According to r²SCAN on HSE06 geometries, ruthenium at an interstitial site in 4H-SiC (4H polytype, charge +1, spin 1/2, about Cs symmetry, nucleus: C with 4 Si at 1.86 to 1.98 Å and 1 Ru at 2.35 Å, 2.35 Å from the atom with the most spin) (remark: rough, as it's sensitive to the k-mesh; in a test radical the isotropic part was over 25% off the all-electron value) has a carbon-13 contact hyperfine coupling of 28.8 MHz and an axial component b of the carbon-13 hyperfine tensor (A∥ = a + 2b) of 5.59 MHz.